Calculated properties

Formula & Space group & System & Theory & Remark & Quadrupole coupling eQVzz/h of ⁹¹Zr [MHz] \\
\hline
ordered Hf$_{0.5}$Zr$_{0.5}$O$_{2}$ & No. 7 & Al$_{Zr}$–Ti$_{Hf}$, polar orthorhombic phase, Hf and Zr in alternate (001) planes, charge -2, spin 1/2, about C1 symmetry, nucleus: Zr with 7 O at 2.05 to 2.23 Å, 3.4 Å from the atom with the most spin & r2SCAN on HSE06 geometries & not checked against measurements & -17.9 \\